Calculated properties

Task: estimate the r2SCAN result for a random alloy of Ag0.367Cu0.633GaO2 [#166].
Answer: formation energy from the elements -1.47 eV atom⁻¹

Q: What does HSE06 give for N on O's site in TiO2-II [Pbcn] (remark: further charges may be stable)?
A: The (+1/+3) charge transition level above the VBM is 1.80 eV, the (+1/+3) charge transition level below the CBM is 2.39 eV, the (-1/+1) charge transition level above the VBM is 1.99 eV and the (-1/+1) charge transition level below the CBM is 2.21 eV.

Q: What does r²SCAN with HSE06 band edges give for a Sb-on-Sn antisite defect in BiO6SbSn [#149]?
A: The unpaired electron count at charge +1 is 0.00, the unpaired electron count at charge 0 is 1 and the unpaired electron count at charge -1 is 0.00.

Q: What does r2SCAN give for a self-trapped electron in O9Te2V2 [#14]?
A: The stabilisation energy of the self-trapped state is 0.60 eV, the level depth from the CBM (E_CBM − E) is 1.32 eV, the strain energy of the distorted lattice is 0.72 eV and the activation energy for hopping is 0.25 eV.

Task: estimate the HSE06 result for a Ti–Ge defect pair (Ti_Al–Ge_Al) in wurtzite aluminum nitride.
Answer: pair binding energy (Ge_Al^+1 + Ti_Al^+1 → (Ge_Al-Ti_Al)^+2, positive means attraction) -0.57 eV, pair binding energy (Ge_Al^+1 + Ti_Al^0 → (Ge_Al-Ti_Al)^+1, positive means attraction) 0.09 eV, pair binding energy (Ge_Al^-1 + Ti_Al^0 → (Ge_Al-Ti_Al)^-1, positive means attraction) 0.80 eV and pair binding energy (Ge_Al^-1 + Ti_Al^-1 → (Ge_Al-Ti_Al)^-2, positive means attraction) 0.23 eV

Task: estimate the r²SCAN with HSE06 band edges result for an Au monovacancy in Ag3AuSe2 [#214] (at the defect's most favorable μ limit).
Answer: formation energy at the VBM for charge state 0 1.09 eV and formation energy at the VBM for charge state -1 1.13 eV

Task: estimate the HSE06 result for zinc-blende copper(I) chloride (100) [#216] (terminated by half a plane of Cu over Cl, from the bulk band edges).
Answer: VBM depth below vacuum 5.77 eV

Task: estimate the r2SCAN result for hcp osmium (10-11) (terminated by Os over Os).
Answer: Os surface-atom displacement along the outward normal, referenced to the slab center -0.11 angstrom

Q: What does r²SCAN+rVV10 with HSE06 band edges give for substitutional N on the Se site in ordered Cd0.25Zn0.75Se [#115] (Wyckoff site 2g, x = 0, y = 0.5, z = 0.62)?
A: The (-1/0) charge transition level above the VBM is 0.10 eV and the (-1/0) charge transition level below the CBM is 2.01 eV.

Task: estimate the r²SCAN with HSE06 band edges result for a Ba monovacancy in Ba2LaO6Ta [#14] (remark: further charges may be stable).
Answer: zero-phonon energy for electron capture at a centre of charge -1 3.99 eV, d_FC (electron capture, initial charge state -1) 1.44 eV, average vibrational quantum for electron capture by a centre of charge -1 54 meV, lower bound on the electron–phonon coupling strength (Huang–Rhys S) for electron capture at defect charge -1 26.7, classical NMP barrier (e⁻ capture, initial charge state -1) 1.12 eV and PL peak position for radiative electron capture by the -1 charge state 2.54 eV

Task: estimate the r2SCAN result for a neutral B monovacancy in BC2Nb4 [#63] (B-rich).
Answer: formation energy before relaxation 2.35 eV and variation of the total magnetic moment 0.0 μB

Q: What does r2SCAN give for B2 AgLa (111) (terminated by La over Ag)?
A: The work function is 2.39 eV.

Task: estimate the r²SCAN+rVV10 with HSE06 band edges result for substitutional Sn on the As site in As2Ba [#7] (2a (0.9, 0.35, 0.71), allowed μ_i giving the lowest defect ΔH_f).
Answer: ΔH_f (E_F = E_VBM + E_g/2) 1.05 eV

Task: estimate the r²SCAN with HSE06 band edges result for a Ga monovacancy in GaO5ScSr2 [#46] (remark: further charges may be stable).
Answer: (+2/+3) charge transition level above the VBM 0.03 eV, (+2/+3) charge transition level below the CBM 4.47 eV, (+1/+2) charge transition level above the VBM 0.24 eV, (+1/+2) charge transition level below the CBM 4.27 eV, (0/+1) charge transition level above the VBM 0.82 eV and (0/+1) charge transition level below the CBM 3.68 eV

Q: What does r2SCAN give for bismuth tantalate (101) [#52] (terminated by Bi over O, from the bulk band edges)?
A: The VBM depth below vacuum is 5.82 eV.

Task: estimate the r²SCAN+rVV10 with HSE06 band edges result for substitutional Ni on the Ge site in chalcopyrite cadmium germanium arsenide.
Answer: zero-phonon line (ZPL) for hole capture at q = -1 0.30 eV, lattice relaxation energy for hole capture by the -1 charge state 0.06 eV, luminescence peak if a centre of charge -1 captures a hole radiatively 0.25 eV and emission FWHM at 300 K for hole capture in charge state -1 0.13 eV

Q: What does r2SCAN give for a dilute Ta solute in D019 Mn3Sn (remark: it replaces Mn)?
A: The heat of solution ΔH_sol at the solubility limit is 0.43 eV, the volume change is 1.0 Å³ per solute atom and the impurity moment μ_imp is 0.6 μB.

Task: estimate the r²SCAN+rVV10 with HSE06 band edges result for substitutional Li on the Mg site in ordered Mg0.2Cd0.8Se [#82].
Answer: unpaired electron count at charge +1 0.00, unpaired electron count at charge 0 1 and unpaired electron count at charge -1 0.00

Q: What does r2SCAN give for a random alloy of Pd0.254Cu0.746 [#225]?
A: The mean atomic volume is 12.4 A^3/atom.

Q: What does r²SCAN with HSE06 band edges give for substitutional Cu on the Zn site in zinc-blende ZnS [#216] (remark: further charges may be stable)?
A: The zero-phonon energy for electron capture at a centre of charge 0 is 1.86 eV, the d_FC (electron capture, initial charge state 0) is 0.24 eV, the average vibrational quantum for electron capture by a centre of charge 0 is 26 meV, the lower bound on the electron–phonon coupling strength (Huang–Rhys S) for electron capture at defect charge 0 is 9.4, the classical NMP barrier (e⁻ capture, initial charge state 0) is 2.68 eV and the PL peak position for radiative electron capture by the 0 charge state is 1.62 eV.

Q: What does DD-RSH-CAM give for substitutional In on the Zr site in ordered Hf0.5Zr0.5O2 [#65] (remark: further charges may be stable)?
A: The (0/+1) charge transition level above the VBM is 0.77 eV, the (0/+1) charge transition level below the CBM is 5.68 eV, the (-1/0) charge transition level above the VBM is 1.41 eV and the (-1/0) charge transition level below the CBM is 5.04 eV.

Task: estimate the r2SCAN result for Cd2Sr (110) [#74] (terminated by Cd over Sr).
Answer: work function 3.10 eV

Task: estimate the r²SCAN with HSE06 band edges result for substitutional F on the O site in scheelite-type strontium tungstate (at the defect's most favorable μ limit).
Answer: ΔH_f (E_F = E_VBM + E_g/2) 0.54 eV

Q: What does r2SCAN give for dilute substitutional B on the Ge site in tungsten digermanide [#139] (remark: with a chemical potential of 0.0 eV for the replaced atom)?
A: The enthalpy of dissolution of the solute from its elemental form is 1.12 eV.

Q: What does r²SCAN+U give for the (01-12) surface of CoSn(BO3)2 [R-3] (ending in half a plane of O over half a plane of B2O2, half a plane of O and CoSn, from the bulk band edges)?
A: The CBM depth below vacuum is 4.17 eV.

Q: What does PBE0 give for a Si–Sb defect pair (Si_Ge–Sb_Ge) in rutile germanium dioxide [#136]?
A: The pair binding energy (Sb_Ge^+1 + Si_Ge^0 → (Sb_Ge-Si_Ge)^+1, positive means attraction) is 0.08 eV.

Q: What does r2SCAN give for the (100) surface of Zr2Co6B [Fm-3m] (ending in half a plane of Co over 2 Zr)?
A: The work function is 3.98 eV.

Q: What does r2SCAN give for BaCrS2 (100) [#129] (terminated by BaCrS2 over BaCrS2)?
A: The Ba surface-atom displacement along the outward normal, referenced to the slab center is -0.29 angstrom and the Cr surface-atom displacement along the outward normal, referenced to the slab center is -0.07 angstrom.

Task: estimate the r2SCAN result for cupric oxide (101) [#131] (terminated by O over 2 Cu).
Answer: depth of empty surface states below the conduction band minimum 0.14 eV and direction-averaged surface stress (tensile positive) 0.6 N/m

Q: What does r²SCAN+U give for Fe3O8VZn2 (100) [#12] (terminated by Zn over Fe2O4, from the bulk band edges)?
A: The VBM depth below vacuum is 4.17 eV.

Task: estimate the r²SCAN+U result for Cu2NiSiO5 [C2/m].
Answer: ΔE_hull 42 meV atom⁻¹ and density 4.82 g/cc

Task: estimate the r²SCAN+rVV10 with HSE06 band edges result for a Li interstitial in platinum disulfide [#166].
Answer: emission FWHM at 300 K for hole capture in charge state 0 0.23 eV